r2SCAN+rVV10 run on CsAcSiSe4 (P21/m) finished: 4p orbital population per Se atom (occupied states) = 4.6, selenium 4p band centre (filled states only, valence band top at zero) = -1.71 eV
r2SCAN+rVV10 run on trigonal AgCdInCl6 (silver cadmium indium chloride) (P-31c) finished: 5p orbital population per In atom (occupied states) = 1.4, 3p orbital population per Cl atom (occupied states) = 5.5, chlorine 3p band centre (filled states only, valence band top at zero) = -2.45 eV
r2SCAN run on hexagonal La3AgAl3Ge2 (lanthanum silver aluminum germanide) (P-62m) finished: 3p orbital population per Al atom (occupied states) = 2.1, barycentre of the filled part of the Al 3p band referenced to the Fermi energy = -2.78 eV, 4s orbital population per Ge atom (occupied states) = 1.3, barycentre of the filled part of the Ge 4s band referenced to the Fermi energy = -8.38 eV, 4p orbital population per Ge atom (occupied states) = 2.8, barycentre of the filled part of the Ge 4p band referenced to the Fermi energy = -2.31 eV
r2SCAN run on orthorhombic SrZn2As2 (strontium zinc arsenide) (Pnma) finished: 3d orbital population per Zn atom (occupied states) = 10, zinc 3d band centre (filled states only, valence band top at zero) = -7.56 eV, 4s orbital population per As atom (occupied states) = 1.8, arsenic 4s band centre (filled states only, valence band top at zero) = -11.05 eV, 4p orbital population per As atom (occupied states) = 4.8, arsenic 4p band centre (filled states only, valence band top at zero) = -2.80 eV
r2SCAN run on monoclinic Ag3(AsO4)2 (P2_1/c) finished: 2p orbital population per O atom (occupied states) = 5.0, oxygen 2p band centre (filled states only, valence band top at zero) = -3.36 eV
r2SCAN+rVV10 run on monoclinic InSeBr (P2_1/c) finished: 5s orbital population per In atom (occupied states) = 1.0, indium 5s band centre (filled states only, valence band top at zero) = -5.29 eV, 5p orbital population per In atom (occupied states) = 1.5, 4p orbital population per Se atom (occupied states) = 4.5, selenium 4p band centre (filled states only, valence band top at zero) = -1.65 eV, 4p orbital population per Br atom (occupied states) = 5.3
r2SCAN+U run on triclinic YMnW2O8 (yttrium manganese tungsten oxide) (P-1) finished: 4d orbital population per Y atom (occupied states) = 1.1, yttrium 4d band centre (filled states only, valence band top at zero) = -5.59 eV, 3d orbital population per Mn atom (occupied states) = 5.1, manganese 3d band centre (filled states only, valence band top at zero) = -3.67 eV, 5d orbital population per W atom (occupied states) = 3.1, tungsten 5d band centre (filled states only, valence band top at zero) = -6.32 eV
r2SCAN+rVV10 run on Ba2MgSnS5 (Cmc21) finished: 5p orbital population per Ba atom (occupied states) = 6.0, barium 5p band centre (filled states only, valence band top at zero) = -11.74 eV, 5s orbital population per Sn atom (occupied states) = 1.2, tin 5s band centre (filled states only, valence band top at zero) = -8.65 eV, 5p orbital population per Sn atom (occupied states) = 2.0, 3p orbital population per S atom (occupied states) = 5.1
r2SCAN run on orthorhombic CrCoH (chromium cobalt hydride) (Pmma) finished: 3d orbital population per Cr atom (occupied states) = 5.2, barycentre of the filled part of the Cr 3d band referenced to the Fermi energy = -2.45 eV, 3d orbital population per Co atom (occupied states) = 7.8, barycentre of the filled part of the Co 3d band referenced to the Fermi energy = -2.34 eV, 1s orbital population per H atom (occupied states) = 1.2, barycentre of the filled part of the H 1s band referenced to the Fermi energy = -8.06 eV
r2SCAN+U run on cubic ZnMnIn2F6 (zinc manganese indium fluoride) (Fm-3m) finished: 5p orbital population per In atom (occupied states) = 0.5, indium 5p band centre (filled states only, valence band top at zero) = -4.27 eV, 2p orbital population per F atom (occupied states) = 5.7, fluorine 2p band centre (filled states only, valence band top at zero) = -4.24 eV
r2SCAN run on NH4CaCl3 (Pmc21) finished: 2p orbital population per N atom (occupied states) = 4.2, nitrogen 2p band centre (filled states only, valence band top at zero) = -7.30 eV, 1s orbital population per H atom (occupied states) = 0.4, hydrogen 1s band centre (filled states only, valence band top at zero) = -7.30 eV, 3p orbital population per Cl atom (occupied states) = 5.8, chlorine 3p band centre (filled states only, valence band top at zero) = -1.00 eV
r2SCAN+rVV10 run on monoclinic C13H9N3O2 (P2_1) finished: 2p orbital population per C atom (occupied states) = 2.8, carbon 2p band centre (filled states only, valence band top at zero) = -5.13 eV, 1s orbital population per H atom (occupied states) = 0.7, hydrogen 1s band centre (filled states only, valence band top at zero) = -6.18 eV, 2p orbital population per O atom (occupied states) = 4.3, oxygen 2p band centre (filled states only, valence band top at zero) = -4.21 eV
r2SCAN+U run on Ba2Ti2O5 (P4/mmm) finished: 5p orbital population per Ba atom (occupied states) = 5.9, barycentre of the filled part of the Ba 5p band referenced to the Fermi energy = -13.20 eV, 3d orbital population per Ti atom (occupied states) = 2.1, barycentre of the filled part of the Ti 3d band referenced to the Fermi energy = -4.16 eV, 2p orbital population per O atom (occupied states) = 5.0, barycentre of the filled part of the O 2p band referenced to the Fermi energy = -4.93 eV
r2SCAN+rVV10 run on Rb2ZnCl4 (Pnma) finished: 4p orbital population per Rb atom (occupied states) = 6.0, rubidium 4p band centre (filled states only, valence band top at zero) = -8.63 eV, 3d orbital population per Zn atom (occupied states) = 10, zinc 3d band centre (filled states only, valence band top at zero) = -4.80 eV, 3p orbital population per Cl atom (occupied states) = 5.7, chlorine 3p band centre (filled states only, valence band top at zero) = -1.15 eV
r2SCAN+rVV10 run on Cs3Y3PuSe8 (R-3m) finished: 5p orbital population per Cs atom (occupied states) = 6.0, cesium 5p band centre (filled states only, valence band top at zero) = -8.34 eV, 4d orbital population per Y atom (occupied states) = 1.7, 6d orbital population per Pu atom (occupied states) = 2.4, 5f orbital population per Pu atom (occupied states) = 5.1, plutonium 5f band centre (filled states only, valence band top at zero) = -1.38 eV
r2SCAN run on NbVW6 (P4/mmm) finished: 4d orbital population per Nb atom (occupied states) = 4.3, barycentre of the filled part of the Nb 4d band referenced to the Fermi energy = -2.59 eV, 3d orbital population per V atom (occupied states) = 3.9, barycentre of the filled part of the V 3d band referenced to the Fermi energy = -1.75 eV, 5d orbital population per W atom (occupied states) = 4.9, barycentre of the filled part of the W 5d band referenced to the Fermi energy = -2.65 eV